At the rev-vdW-DF2//r2SCAN+rVV10 level, the reaction HfCl4 → HfCl3* + Cl* at a full inhibitor layer of N,N-dimethylaniline (bound by PhNMe2 → C8H10N* + ½ H2; 1.9 per nm²), less one molecule per cell, on clean (0001) surface of ruthenium (1.57 nm² surface unit cell) (remark: not checked against measurements) shows a final-state energy with products adsorbed, relative to reactants at infinite separation of -2.73 eV.

According to r2SCAN+rVV10, the reaction GeCl2(g) → GeCl2* (addition to dangling bonds; the Ge atom bridges the two sites) at the two atoms of the upper terrace's last dimer (bare Si and bare Si) on otherwise H-terminated Si(001)-(2×1) with rebonded SB steps (surface cell area 4.73 nm²) (remark: not checked against measurements) has a reaction energy from separated reactants to product of -1.91 eV.

At the rev-vdW-DF2 level, AlF_ads + H_ads → Al_ads + HF_ads on the (110) surface of molybdenum (remark: this method puts whole depositions too far uphill) shows a ΔEr (each adsorbed species calculated separately) of 2.34 eV.

At the rev-vdW-DF2//r2SCAN+rVV10 level, the reaction O-H* + O-Hf(C5H5)(NMe2)2* → (O)2Hf(C5H5)(NMe2)* + HNMe2 (later ligand exchange; following O-H* + HfCp(NMe2)3 → O-Hf(C5H5)(NMe2)2* + HNMe2; the grafted Hf is bonded to two O and one OH of the surface) on hydroxylated monoclinic HfO2(001), with 7.6 bridging OH per nm² (1.06 nm² cell) (remark: not checked against measurements) shows a ΔE_rxn (separated products) of 0.00 eV, an overall reaction energy to separated products, best site found of -0.11 eV, a ΔE_rxn (adsorbed products, before desorption) of -1.19 eV and an energy of desorption of the gaseous product of 1.19 eV.